DFT results

Task: estimate the SevenNet-l3i5 (machine-learned potential) result for Ba2O8IBr3 [C2] (remark: doubtful: the cell is unstable against strain in DFT).
Answer: bulk modulus 16 GPa

Q: What does PET-MAD-S 1.6+D3(BJ) (machine-learned potential) give for zinc-blende CdTe [#216] (+3.38% [001]/[110] shear strain)?
A: The energy relative to the unstrained cell is 1.831 meV/atom and the shear stress is 0.558 GPa.

Task: estimate the vdW-DF-cx result for AsInO₃ [#33].
Answer: computed smallest direct gap 2.442 eV

Q: What does r2SCAN meta-GGA give for ordered AlP₀.₂₅As₀.₇₅ [#160]?
A: The lowest optical phonon at the zone centre (negative if imaginary) is 64.80 cm⁻¹, the mean lattice thermal conductivity at 300 K is 59.82 W/(m K), the lattice thermal conductivity across the c axis at 300 K is 67.18 W/(m K) and the mean lattice thermal conductivity at 300 K with a single isotope of each element is 59.82 W/(m K).